SiHCl3 on Si-terminated NbSi2(10-12) was studied in r²SCAN+rVV10//rev-vdW-DF2 (remark: the same calculation in rev-vdW-DF2 missed its lab check; some starts fell apart, so it may be short-lived), where its adsorption energy (negative values indicate binding) equals -0.40 eV and its ΔE_form with HCl, SiH4 and H2 gases as the energy reference equals -2.94 eV.

Within HISS, a C dangling bond with three Si neighbors and an added F atom near the polar 4H-SiC/SiO2 interface (4H-SiC(000-1) C-face/SiO2, interface no. 2, 1.0 Å on the semiconductor side) (remark: one site in one model; the site was built around H, so may be tight; a lower structure may be missing; not checked against measurements) is found to have a binding energy of F relative to a free F atom (positive if bound), charge state 0 before and after binding of 3.75 eV, a binding energy with respect to free atomic fluorine (positive when bound) for EF at the valence band edge of 4H-SiC of 3.75 eV, a binding energy relative to an isolated F atom with the Fermi level at midgap of 4H-SiC (positive = bound) of 3.75 eV and a BE w.r.t. free F atom (positive = bound, EF at 4H-SiC CB edge) of 2.27 eV.

An O atom (bonded to 1 In, 1 Ga and 1 Zn; 3.72 Å from the defect) at an O vacancy (charge +2; the missing O was bonded to 1 In and 2 Ga; nearest metals In at 1.8 Å, Ga at 1.9 Å, Ga at 2.2 Å, Ga at 3.5 Å and Zn at 3.7 Å) in a-InGaZnO (In:Ga:Zn = 1:2:1) was studied in r2SCAN meta-GGA (remark: such values missed their lab check; a learned potential made the glass; includes a lasting rearrangement of the glass), where its ¹⁷O QCC (C_Q) equals 5.03 MHz and its electric field gradient asymmetry parameter equals 0.60.

Within scalar-relativistic ωB97M-V, the Si–Cl pair (neutral atoms, isolated) (lowest potential curve found, separated-atom asymptote set to zero) (remark: not checked against measurements) is found to have a pair interaction energy at an interatomic distance of 0.4 Å of 1150.6 eV, a pair interaction energy at an interatomic distance of 0.45 Å of 835.8 eV, a pair interaction energy at an interatomic distance of 0.5 Å of 617.5 eV, a pair interaction energy at an interatomic distance of 0.6 Å of 358.5 eV, a pair interaction energy at an interatomic distance of 0.7 Å of 224.6 eV and a pair interaction energy at an interatomic distance of 0.8 Å of 149.0 eV.

Within r²SCAN on HSE06 geometries, Ge on Si's site next to a vacancy of O in α-quartz SiO2 (P3221) (charge +1, spin 1/2, about C1 symmetry) (remark: this charge is never the stable one) is found to have a total spin population on the Ge atoms of 0.63 electrons, a total spin population on the O atoms of 0.35 electrons and a total spin population on the Si atoms of 0.02 electrons.

gaseous MoCl(PMe3)2 (name: chlorobis(trimethylphosphine)molybdenum) was studied in PBE0-D3(BJ)//ωB97X-D3(BJ) (remark: not checked against measurements), where its vertical IP equals 5.41 eV, its adiabatic IE equals 5.06 eV, its vertical electron affinity EA_v equals 0.15 eV, its AEA equals 0.44 eV and its vertical photodetachment energy of the anion equals 0.71 eV.

Na interstitial at the (111) CTB in ZnSe (zinc monoselenide) (F-43m, No. 216) (rotation twin, q = +1) was studied in PBEsol on r²SCAN geometries (remark: not checked against measurements), where its minimum segregation energy over sites in the planar fault, for the side of the polar fault on which the defect has the lower energy, negative if bound to the fault equals -0.316 eV.

Within scalar-relativistic r²SCAN, the Li–I pair (neutral atoms, isolated) (lowest state identified, spin-unrestricted SCF) is found to have a N↑ − N↓ at 0.1 Å separation of 2, a N↑ − N↓ at 0.125 Å separation of 2, a N↑ − N↓ at 0.2 Å separation of 0.00, a N↑ − N↓ at 0.25 Å separation of 0.00, a N↑ − N↓ at 0.3 Å separation of 0.00 and a N↑ − N↓ at 0.35 Å separation of 0.00.

the gas-phase dissociative electron attachment e⁻ + ZnMe(OSiH3) → ZnMe + SiH3O⁻ was studied in B2GP-PLYP-D3(BJ)//ωB97X-D3(BJ) (remark: not checked against measurements), where its thermodynamic threshold energy at 0 K equals 1.55 eV.

An O atom (bonded to 3 In; 3.09 Å from the defect) at an O vacancy (charge 0; the missing O was bonded to 3 In; nearest metals In at 1.9 Å, In at 2.4 Å, In at 3.1 Å, In at 3.7 Å and In at 3.8 Å) in In2O3 in the amorphous phase was studied in r2SCAN meta-GGA (remark: such values missed their lab check; a learned potential made the glass; the structure isn't a minimum in HSE06; it may ionize in a larger cell; includes a lasting rearrangement of the glass), where its ¹⁷O QCC (C_Q) equals -4.54 MHz and its electric field gradient asymmetry parameter equals 0.77.

Within HSE06 hybrid DFT, an N dangling bond (backed by three Ga) with added H near the interface of SiO2 on the polar faces of Al0.25Ga0.75N (1.1 Å deep in Al0.25Ga0.75N, interface 2, N-face (000-1) Al0.25Ga0.75N/SiO2) (remark: one site in one model; a lower structure may be missing; not checked against measurements) is found to have a binding energy (positive if bound) relative to interstitial H 4.8 Å into the Al0.25Ga0.75N (Fermi level at the VBM of Al0.25Ga0.75N) of 1.62 eV, a binding energy (positive if bound) relative to interstitial H 4.8 Å into the Al0.25Ga0.75N (Fermi level at mid-gap of Al0.25Ga0.75N) of 3.47 eV and a binding energy (positive if bound) relative to interstitial H 4.8 Å into the Al0.25Ga0.75N (Fermi level at the CBM of Al0.25Ga0.75N) of 2.01 eV.

Within r²SCAN+rVV10, hexagonal wurtzite GaN with a cation-site Mg fraction of 2.08% and an anion-site O fraction of 2.08% (relaxed lattice parameters and positions (zero stress), one Ga47MgN47O SQS, no configurational averaging) is found to have a mean Born effective charge of Ga, ⊥ c of 2.63 e, a mean Z*33 of Ga (3 ∥ c) of 2.76 e, a mean Born effective charge of Mg, ⊥ c of 1.92 e, a mean Z*33 of Mg (3 ∥ c) of 2.07 e, a mean Born effective charge of N, ⊥ c of -2.62 e and a mean Z*33 of N (3 ∥ c) of -2.75 e.